| Formula | Space group | System | Method | Remark | Result |
|---|---|---|---|---|---|
| cubic Y2O3 | Ia-3 | vanadium (V, which isn't a vacancy) on Y's site, charge +2, on the Y site with 6 O at 2.25 to 2.33 Å, atom: Y with 6 O at 2.21 to 2.54 Å, 4.0 Å from the defect | PBEsol ΔSCF on r²SCAN geometries | such values missed their lab check, which had only other elements | yttrium 3d core-electron binding energy minus its value at the same site in the defect-free lattice 0.69 eV; Y 3d XPS chemical shift vs. the mean of all yttrium sites in the defect-free crystal 0.67 eV |
| anatase TiO2 | I41/amd | Al on Ti's site next to Y on Ti's site, charge -2, atom: Y with 6 O at 2.10 to 2.25 Å, part of the defect | PBEsol ΔSCF on r²SCAN geometries | such values missed their lab check, which had only other elements | Y 3d core-level shift with respect to Y_Ti in the -1 charge state -0.03 eV |
| hexagonal La2O3 | P-3m1 | N on O's site next to Y on La's site, charge -1, on the O site with 6 La at 2.73 Å, atom: Y with 6 O at 2.24 to 2.83 Å and 1 N at 2.60 Å, part of the defect | r²SCAN ΔSCF | such values missed their lab check, which had only other elements | Y 3d core-level shift with respect to Y_La in the 0 charge state -0.35 eV; initial-state Y 3d binding-energy shift with respect to the Y_La defect with charge 0 -0.21 eV; core-hole screening contribution to the Y 3d binding-energy shift with respect to substitutional Y_La with charge 0 -0.14 eV |
| HfSiO4 | I41/amd | Y on Hf's site next to a vacancy of O, charge +1, atom: Y with 7 O at 2.15 to 2.37 Å, part of the defect | HSE06 ΔSCF on r²SCAN geometries | such values missed their lab check, which had only other elements | Y 3d core-level shift with respect to Y_Hf in the -1 charge state 1.06 eV |
| monoclinic HfO2 | - | Y atom occupying a Hf lattice site adjacent to an O-site vacancy (Y_Hf–V_O), charge +1, on the O site with 3 Hf at 2.04 to 2.14 Å, atom: Y with 6 O at 2.15 to 2.30 Å, part of the defect | PBEsol ΔSCF on r²SCAN geometries | such values missed their lab check, which had only other elements | Y 3d core-level shift with respect to Y_Hf in the -1 charge state 0.87 eV |
| Al1 N1 | - | Y atom occupying an Al lattice site adjacent to the H interstitial (Y_Al–H_i), charge -1, atom: Y with 1 H at 1.96 Å and 5 N at 2.18 to 2.92 Å, part of the defect | PBEsol ΔSCF on r²SCAN geometries | such values missed their lab check, which had only other elements | Y 3d core-level shift with respect to Y_Al in the 0 charge state -0.87 eV |
| monoclinic ZrO2 | P21/c | C on O's site next to Y on Zr's site, charge +3, on the O site with 3 Zr at 2.05 to 2.16 Å, atom: Y with 6 O at 2.12 to 2.30 Å, part of the defect | r²SCAN ΔSCF | such values missed their lab check, which had only other elements | Y 3d core-level shift with respect to Y_Zr in the -1 charge state 1.14 eV; initial-state Y 3d binding-energy shift with respect to the Y_Zr defect with charge -1 1.15 eV; core-hole screening contribution to the Y 3d binding-energy shift with respect to substitutional Y_Zr with charge -1 -0.01 eV |